With r2SCAN+rVV10, we obtain for NaTlAc2Te4 (P2/m) an average volume of sodium atoms by Bader partitioning of 11.4 Å³, an average volume of thallium atoms by Bader partitioning of 31.9 Å³, an average volume of actinium atoms by Bader partitioning of 27.7 Å³ and an average volume of tellurium atoms by Bader partitioning of 52.0 Å³.

Calculations on ZrTaSe4 (C2/m) with r2SCAN+rVV10 yield an average volume of zirconium atoms by Bader partitioning of 13.2 Å³, an average volume of tantalum atoms by Bader partitioning of 13.7 Å³ and an average volume of selenium atoms by Bader partitioning of 28.8 Å³.

With DFT (r2SCAN), we obtain for spinel magnesium scandium selenide an average volume of magnesium atoms by Bader partitioning of 7.0 Å³, an average volume of scandium atoms by Bader partitioning of 10.8 Å³ and an average volume of selenium atoms by Bader partitioning of 36.5 Å³.

Calculations on BaAgAl6 (P4/mmm) with DFT (r2SCAN) yield an average volume of barium atoms by Bader partitioning of 26.2 Å³, an average volume of silver atoms by Bader partitioning of 30.3 Å³ and an average volume of aluminum atoms by Bader partitioning of 19.3 Å³.

Calculations on the lanthanum titanium tantalum germanide LaTiTaGe2 (I-4m2, tetragonal) with DFT (r2SCAN) yield an average volume of lanthanum atoms by Bader partitioning of 21.9 Å³, an average volume of titanium atoms by Bader partitioning of 12.2 Å³, an average volume of tantalum atoms by Bader partitioning of 20.8 Å³ and an average volume of germanium atoms by Bader partitioning of 24.3 Å³.

Calculations on KNb3O6(SeO3)2 (Pbcm, orthorhombic) with DFT (r2SCAN) yield an average volume of potassium atoms by Bader partitioning of 20.1 Å³, an average volume of niobium atoms by Bader partitioning of 9.3 Å³, an average volume of selenium atoms by Bader partitioning of 15.0 Å³ and an average volume of oxygen atoms by Bader partitioning of 14.9 Å³.

With DFT (r2SCAN), we obtain for the tantalum niobium silicide Ta2Nb4Si5 (Ibam, orthorhombic) an average volume of tantalum atoms by Bader partitioning of 14.2 Å³, an average volume of niobium atoms by Bader partitioning of 14.8 Å³ and an average volume of silicon atoms by Bader partitioning of 16.9 Å³.

Calculations on Hf2TiIn intermetallic (P4/mmm, tetragonal) with DFT (r2SCAN) yield an average volume of hafnium atoms by Bader partitioning of 21.2 Å³, an average volume of titanium atoms by Bader partitioning of 15.1 Å³ and an average volume of indium atoms by Bader partitioning of 25.9 Å³.

Calculations on the rubidium lithium chromium chloride Rb2LiCrCl6 (P-3m1, trigonal) with r2SCAN+U+rVV10 yield an average volume of rubidium atoms by Bader partitioning of 27.5 Å³, an average volume of lithium atoms by Bader partitioning of 3.3 Å³, an average volume of chromium atoms by Bader partitioning of 9.0 Å³ and an average volume of chlorine atoms by Bader partitioning of 29.5 Å³.

With r2SCAN+rVV10, we obtain for calcium bromide chloride (P21/m, monoclinic) an average volume of calcium atoms by Bader partitioning of 13.5 Å³, an average volume of bromine atoms by Bader partitioning of 40.1 Å³ and an average volume of chlorine atoms by Bader partitioning of 35.4 Å³.

Calculations on Ag8Te3Se (P1, triclinic) with DFT (r2SCAN) yield an average volume of silver atoms by Bader partitioning of 20.3 Å³, an average volume of tellurium atoms by Bader partitioning of 30.9 Å³ and an average volume of selenium atoms by Bader partitioning of 25.2 Å³.

With DFT (r2SCAN), we obtain for NbPt2Cu (Pmmn) an average volume of niobium atoms by Bader partitioning of 12.0 Å³, an average volume of platinum atoms by Bader partitioning of 18.2 Å³ and an average volume of copper atoms by Bader partitioning of 11.1 Å³.